Calculated properties

formula & symmetry & case & method & E_surf [J/m²] \\
\hline
Fe2Co3Ga (110) & P4/mmm & thickness t = 4.0 Å & PET-OMat-S (machine-learned potential) & 1.90 \\
In2NP & R3m & (11-20) surface, 5.7 Å film & GGA-PBEsol & 0.72 \\